Calculated properties

Formula  Symmetry  Case  observed  Method  Remark  Surface energy γ [J/m2]
Fe5Co(010)  Cmmm  4.0 Å thick  -  r2SCAN meta-GGA  doubtful: it includes the strain energy of another functional's geometry  2.55
sodium niobium oxide(11-20)  R3c  10.8 Å thick  -  DFT-LDA  -  1.17
TiAl2(100)  Cmmm  7.9 Å thick  -  EAM (force field)  -  1.05
In3AsSb2(100)  I-4m2  9.1 Å thick  -  LAK  doubtful: it includes the strain energy of another functional's geometry  0.45
NaCuO2  C2/m  (100) surface, 5.7 Å film  -  GGA-PBE  -  0.22
Rh2O3  R-3c  (0001) surface, 4.6 Å film  -  r2SCAN meta-GGA  doubtful: it includes the strain energy of another functional's geometry  1.47
Li2GaAlO4(010)  C2/m  5.7 Å thick  -  PBE+D3(BJ)  doubtful: it includes the strain energy of another functional's geometry  2.05
InAl2As3(11-20)  P3m1  6.2 Å thick  -  PET-OMat-S (machine-learned potential)  -  0.61
MoB  I41/amd  (110) surface, 4.4 Å film  -  GGA-PBEsol  doubtful: it includes the strain energy of another functional's geometry  3.19
CuZn(11-20)  R-3m  5.3 Å thick  -  r2SCAN meta-GGA  -  1.39
trirutile-type lithium hexafluorotitanate(001)  -  13.6 Å thick  -  GGA-PBE  -  0.21
AuInTe2(11-20)  R3m  6.8 Å thick  -  PET-OMat-S (machine-learned potential)  -  0.18
Pd3Ni(001)  C2/c  6.6 Å thick  -  vdW-DF-cx  doubtful: it includes the strain energy of another functional's geometry  1.97
HfSiO4  Cmmm  (010) surface, 12.9 Å film  -  r2SCAN meta-GGA  doubtful: it includes the strain energy of another functional's geometry  1.41
titania(B)  C2/m  (001) face, 12.5 Å thick  TiO2 (rutile, P42/mnm): mean surface energy = 2.2 J/m² (calorimetry)  GGA-PBE  -  0.42
Li3Sc2AlAs3I3(10-10)  P31m  6.0 Å thick  -  GGA-PBE  -  0.47
wurtzite zinc telluride(10-10)  P63mc  7.4 Å thick  ZnTe (F-43m): surface energy = 0.56 J/m² ((110) face, fracture energy, fracture experiments)  PBE+D3(BJ)  doubtful: it includes the strain energy of another functional's geometry  0.41
rock-salt lead(II) selenide(001)  -  9.1 Å thick  -  PET-MAD-S 1.6 (machine-learned potential)  -  0.31
FeCoB2(100)  I-4m2  4.4 Å thick  -  r2SCAN meta-GGA  doubtful: it includes the strain energy of another functional's geometry  3.27
GaBNSb(11-20)  R3m  7.0 Å thick  -  PET-OMat-S (machine-learned potential)  -  0.34
ordered Zr0.5Ti0.5Si2(010)  Amm2  5.4 Å thick  -  MACE-MPA-0 (machine-learned potential)  -  1.98
B3NP2  Imm2  (100) surface, 7.5 Å film  -  PET-OMat-S (machine-learned potential)  -  1.14
FeB-type titanium monosilicide(100)  Pnma  13.1 Å thick  -  GGA-PBE  -  2.31
K4ZnP2(11-20)  R-3m  13.9 Å thick  -  PET-OMat-S (machine-learned potential)  -  0.27
Cu2Al3(10-11)  R-3m  7.3 Å thick  -  r2SCAN+D3(BJ)  doubtful: it includes the strain energy of another functional's geometry  1.45
CoNi2Si6(11-20)  P-3m1  3.8 Å thick  -  PET-OMat-S (machine-learned potential)  -  1.37
TlIn2P3(11-20)  P3m1  8.4 Å thick  -  MACE-MPA-0 (machine-learned potential)  -  0.48
Na2S  Pnma  (001) surface, 16.6 Å film  -  GGA-PBEsol  -  0.41
beta-mercuric sulfide(110)  F-43m  6.2 Å thick  -  Stillinger-Weber (force field)  -  0.66
ordered NiGe0.5Si0.5(100)  Pmn21  10.1 Å thick  -  GGA-PBE  doubtful: it includes the strain energy of another functional's geometry  1.60
CdSnTe2(11-20)  R-3m  4.4 Å thick  -  GGA-PBE  -  0.10
Ta2WCo9  R-3m  (0001) surface, 6.1 Å film  -  EAM (force field)  -  2.17